{"compound": "free-standing GeO2 in the rutile structure (P42/mnm, (100) slab, thickness = 6 cation layers)", "system": "cell: 2×2, cell area: 51 Å², H2O uptake: 3 per face per cell", "method": "r2SCAN+rVV10", "remark": "not checked against measurements; sensitive to the arrangement of H; the k-mesh can miss a band edge", "mean electron affinity χ of the two faces, referenced to the bulk conduction band minimum [eV]": 4.32}